DFT results

Within PET-OMAD-S (machine-learned potential), Cu$_{2}$HgPbS$_{3}$Se (P1, #1) (P1 order with 50% unlike pairs) is found to have an average volume per atom of 22.3 Å³ per atom.
Within DFT (r2SCAN), 2H-YCuO$_{2}$ (P6$_{3}$/mmc, #194) (+1.2% biaxial strain in the (10-10) plane) is found to have an electron effective mass of 0.73 m_e.
Ba2LaAu (Pmmn) was studied in PET-OMat-S (machine-learned potential), where its bulk modulus B$_{0}$ equals 16 GPa.
Within DFT (PBEsol), SrPdCoAl$_{5}$ (Imm2, #44) is found to have a bulk modulus B$_{0}$ of 80 GPa.
Within GW (G0W0 from r2SCAN), SrLa$_{2}$SnO$_{6}$ (R3, #146) is found to have a computed band-gap energy of 5.35 eV.
Within PET-OMat-S (machine-learned potential), Sc$_{2}$Ni$_{6}$B (Fm$\bar{3}$m, #225) (+1.6% uniaxial strain along [110]) is found to have an average volume per atom of 12.1 Å³ per atom.
In experiments on Se (hexagonal, P3121) at ambient pressure, the band gap is 1.74 eV (300 K). elemental selenium (R$\bar{3}$m, #166) (at 2 GPa) was studied in PBEsol+D3(BJ), where its computed band-gap energy equals 0.00 eV.
rock-salt indium(III) antimonide (at 1 GPa) was studied in vdW-DF-C09, where its DOS within ~0.2 eV of E$_{F}$ equals 0.631 states/eV per atom and its average band velocity magnitude at E$_{F}$ equals 9.902 10⁵ m/s.